1. KBa2SiO4F in I4/mcm: HSE06 calculated energy gap 5.99 eV
2. trigonal Cu₈H in P3̄m1: r2SCAN+rVV10 calculated energy gap 0.00 eV
3. rhombohedral BiPb₂TlSe₄ in R3̄m: HSE06+D3 (remark: without spin-orbit coupling) calculated energy gap 0.00 eV
4. rhombohedral NbTiBiCaO₆ in R3: r2SCAN calculated energy gap 0.00 eV
5. tetragonal InMg₅As in P4/mmm: r2SCAN+rVV10 calculated energy gap 0.00 eV
6. monoclinic PtSrH₃ in C2/c: r2SCAN+rVV10 calculated energy gap 1.67 eV
7. ZnGaAlO4 in Imma: HSE06 calculated energy gap 5.10 eV
8. LuSb3O6 in R-3: r2SCANh calculated energy gap 3.62 eV